First-principles data

When GeNbO$_4$ (Cc, #9) is calculated with DFT (r2SCAN), the formation enthalpy is -2.3 eV/atom.
We ran BEEF-vdW on ZrSc$_3$N (P6$_3$/mmc, #194) (compare: mixture) and found that its E$_f$ (BEEF-vdW) is -0.755 eV/atom, its Bayesian error estimate for the energy of formation (BEEF-vdW) is 0.107 eV/atom, its ensemble spread of the energy of decomposition into competing phases is 9 meV per atom and its share of ensemble functionals that energetically favor it over the mixture of competing phases is 8 %.
When Zr$_2$CO$_2$ (P2$_1$/m, #11) is calculated with r2SCAN+rVV10, the formation enthalpy is -2.6 eV/atom.
When AlFeSr$_2$O$_5$ (Ima2, #46) is calculated with r2SCAN+U, the mass per unit volume is 4.75 g/cc and the E$_{compound}$ − E$_{competing}$ phases is 3 meV per atom.
When Mn$_3$As$_4$ (C2/m, #12) is calculated with DFT (r2SCAN), the magnetization M is 1.3 Bohr magnetons per atom.
When RuTi$_4$Ge (Pm, #6) is calculated with DFT (r2SCAN), the V/N is 16 Å3/atom.
When VTi$_2$Li$_2$N$_5$ (P2$_1$/c, #14) is calculated with DFT (r2SCAN), the formation enthalpy is -1.4 eV/atom.
We ran hybrid DFT (HSE06) on CsTaS4 (P21) and found that its magnetization M is 0.0 Bohr magnetons per atom.
When VNi$_3$O$_5$ (C2/m, #12) is calculated with r2SCAN+U, the calculated band gap E$_g$ is 1.0 eV.
When Pt2ScInTe5 (P3m1) is calculated with r2SCAN+rVV10, the formation enthalpy is -0.6 eV/atom.
When OsW$_2$C (R-3m, #166) is calculated with DFT (r2SCAN), the V/N is 13 Å3/atom.
We ran r2SCAN+rVV10 on Y2P2Se6 (P-1) (no spin) and found that its V/N is 25 Å3/atom.
When Mn3Co2Ge5 (P2/m) is calculated with DFT (r2SCAN), the mass per unit volume is 7.09 g/cc, the E$_{compound}$ − E$_{competing}$ phases is 100 meV per atom, the E$_{coh}$ per atom is 3.93 eV/atom and the total DOS at the Fermi energy is 0.50 per eV per atom.
When In$_2$C (I4/mmm, #139) is calculated with DFT (r2SCAN), the V/N is 23 Å3/atom.
We ran PET-OMat, harmonic, on a structure that the potential relaxed and DFT didn't on VPt2Al3 (C2/m) and found that its MLIP-predicted lowest ω$_{opt}$(Γ) (< 0 if imaginary) is 88 cm⁻¹, its highest Γ-point phonon frequency without LO-TO splitting (machine-learning potential) is 363 cm⁻¹, its phonon ω$_{min}$ over cell-doubling q (ML potential, < 0 if imaginary) is 66 cm⁻¹, its most negative phonon frequency (MLIP, 0 if no imaginary modes) is 0 cm⁻¹, its MLIP maximum phonon frequency is 389 cm⁻¹ and its mean phonon frequency ⟨ω⟩ (MLIP) is 202 cm⁻¹.
When La$_3$SrSbSe$_4$ (P2$_1$/m, #11) is calculated with DFT (r2SCAN), the mass per unit volume is 5.66 g/cc, the E$_{compound}$ − E$_{competing}$ phases is 48 meV per atom and the total DOS at the Fermi energy is 0.05 per eV per atom.
We ran r2SCAN+rVV10 on the (410) surface plane of CdCs$_6$Br$_6$Cl$_2$ (Fm-3m, #225) and found that its surface energy σ is 0.2 J/m2.
When the (10-10) surface of CuH (P63mc) is calculated with DFT (r2SCAN), the surface energy σ is 0.6 J/m2.
When MoRuPdO$_6$ (P4$_2$nm, #102) is calculated with DFT (r2SCAN), the magnetization M is 0.0 Bohr magnetons per atom.
When Fe3V2O8 (Cmc21) is calculated with hybrid DFT (HSE06), the maximum on-site magnetic moment is 3.96 Bohr magnetons and the magnetisation μ$_{0M}$ is 0.00 T.
When Ta$_4$N (P2$_1$/c, #14) is calculated with DFT (r2SCAN), the V/N is 16 Å3/atom.
When Sn$_2$Ru$_4$CoMn (P4/mmm, #123) is calculated with DFT (r2SCAN), the formation enthalpy is 0.0 eV/atom.
We ran DFT (r2SCAN) on SnRhRu$_2$Mn$_2$ (P-3m1, #164) and found that its rigidity modulus is 100 GPa and its Young modulus is 256 GPa.
We ran r2SCAN+rVV10 on HfInPSe$_6$ (C2/m, #12) and found that its V/N is 26 Å3/atom.